gaseous InCl2(NH3), name: amminedichloroindium; G0W0@ωB97X-D3(BJ)//ωB97X-D3(BJ) (remark: not checked against measurements); vertical ionization energy from occupied level 13 (counted from the HOMO, degenerate levels as one) 23.8 eV; vertical ionization energy from occupied level 14 (counted from the HOMO, degenerate levels as one) 24.9 eV; vertical ionization energy from occupied level 15 (counted from the HOMO, degenerate levels as one) 24.9 eV; vertical ionization energy from occupied level 16 (counted from the HOMO, degenerate levels as one) 24.9 eV; vertical ionization energy from occupied level 17 (counted from the HOMO, degenerate levels as one) 29.7 eV
gaseous ZnPh, name: phenylzinc; G0W0@ωB97X-D3(BJ)//ωB97X-D3(BJ) (remark: not checked against measurements); vertical ionization energy from occupied level 13 (counted from the HOMO, degenerate levels as one) 17.2 eV; vertical ionization energy from occupied level 14 (counted from the HOMO, degenerate levels as one) 17.2 eV; vertical ionization energy from occupied level 15 (counted from the HOMO, degenerate levels as one) 19.3 eV; vertical ionization energy from occupied level 16 (counted from the HOMO, degenerate levels as one) 19.5 eV; vertical ionization energy from occupied level 17 (counted from the HOMO, degenerate levels as one) 23.3 eV; vertical ionization energy from occupied level 18 (counted from the HOMO, degenerate levels as one) 26.1 eV
gaseous CoF(CO), name: carbonylfluorocobalt; G0W0@ωB97X-D3(BJ)//ωB97X-D3(BJ) (remark: not checked against measurements); vertical ionization energy from occupied level 13 (counted from the HOMO, degenerate levels as one) 20.1 eV; vertical ionization energy from occupied level 14 (counted from the HOMO, degenerate levels as one) 33.6 eV; vertical ionization energy from occupied level 15 (counted from the HOMO, degenerate levels as one) 35.9 eV
gaseous MoEtCl3, name: trichloro(ethyl)molybdenum; G0W0@ωB97X-D3(BJ)//ωB97X-D3(BJ) (remark: not checked against measurements); vertical ionization energy from occupied level 13 (counted from the HOMO, degenerate levels as one) 15.2 eV; vertical ionization energy from occupied level 14 (counted from the HOMO, degenerate levels as one) 16.0 eV; vertical ionization energy from occupied level 15 (counted from the HOMO, degenerate levels as one) 20.7 eV; vertical ionization energy from occupied level 16 (counted from the HOMO, degenerate levels as one) 24.5 eV; vertical ionization energy from occupied level 17 (counted from the HOMO, degenerate levels as one) 24.7 eV
gaseous SnOI, name: iodooxotin; G0W0@ωB97X-D3(BJ)//ωB97X-D3(BJ) (remark: not checked against measurements); vertical ionization energy from occupied level 13 (counted from the HOMO, degenerate levels as one) 21.1 eV; vertical ionization energy from occupied level 14 (counted from the HOMO, degenerate levels as one) 27.3 eV; vertical ionization energy from occupied level 15 (counted from the HOMO, degenerate levels as one) 29.4 eV
gaseous BCl2(OiPr), name: dichloro(isopropoxy)borane; G0W0@ωB97X-D3(BJ)//ωB97X-D3(BJ); vertical ionization energy from occupied level 13 (counted from the HOMO, degenerate levels as one) 16.3 eV; vertical ionization energy from occupied level 14 (counted from the HOMO, degenerate levels as one) 16.4 eV; vertical ionization energy from occupied level 15 (counted from the HOMO, degenerate levels as one) 18.4 eV
gaseous GaMe(hfac), name: (hexafluoroacetylacetonato)(methyl)gallium; G0W0@ωB97X-D3(BJ)//ωB97X-D3(BJ) (remark: not checked against measurements); vertical ionization energy from occupied level 13 (counted from the HOMO, degenerate levels as one) 15.5 eV; vertical ionization energy from occupied level 14 (counted from the HOMO, degenerate levels as one) 15.5 eV; vertical ionization energy from occupied level 15 (counted from the HOMO, degenerate levels as one) 15.5 eV; vertical ionization energy from occupied level 16 (counted from the HOMO, degenerate levels as one) 16.5 eV; vertical ionization energy from occupied level 17 (counted from the HOMO, degenerate levels as one) 16.5 eV; vertical ionization energy from occupied level 18 (counted from the HOMO, degenerate levels as one) 16.6 eV